| Compound | Space group | Case | Method | Remark | Result |
|---|---|---|---|---|---|
| amorphous In-Ga-Zn oxide (In:Ga:Zn = 1:4:1) | - | O atom (neighbours Ga at 1.85 Å (which has 4 O), Ga at 1.92 Å (4 O), Ga at 2.06 Å (4 O); 2.32 Å from the defect) at an O vacancy holding one H (charge +1; as H on metal; the missing O was bonded to 3 Ga and 1 Zn; nearest metals Ga at 1.8 Å, Ga at 2.0 Å, Ga at 2.4 Å, Zn at 2.6 Å and Ga at 3.6 Å) | HSE06 on r2SCAN geometries | such values missed their lab check; a learned potential made the glass | NQCC C_Q for ¹⁷O 6.38 MHz; asymmetry parameter η of the electric field gradient tensor 0.62 |
| RuSi | Pm-3m | under a constant hydrostatic pressure of 4 GPa, in shear on (110) along [001], other stresses relaxed, stress and strain counted from the hydrostatic state | r2SCAN | past the first instability in r2SCAN | lowest phonon frequency at 14% shear strain (small-supercell wavevectors, translational modes excluded, negative if imaginary) -2.08 THz; lowest phonon frequency at 24.5% shear strain (small-supercell wavevectors, translational modes excluded, negative if imaginary) -4.61 THz |
| Ti substituting for one Al atom in the outermost atomic layer of Al-terminated NiAl(100) | - | - | BEEF-vdW on rescaled rev-vdW-DF2 geometries | the same calculation in rev-vdW-DF2 missed its lab check on pure metals | segregation energy relative to the equivalent site 5.7 Å below the surface (negative if this site is favored) -0.23 eV |
| 4H-SiC | P63mc | Sc on Si's site next to a vacancy of C, 4H polytype, charge 0, spin 1/2, on the hexagonal site of C and the quasi-cubic site of Si, about Cs symmetry, nucleus: Sc with 4 C at 2.13 to 2.91 Å, part of the defect, 2.84 Å from the atom with the most spin | HSE06 | not checked against measurements | ⁴⁵Sc quadrupolar coupling constant C_Q -6.75 MHz; η_Q 0.74 |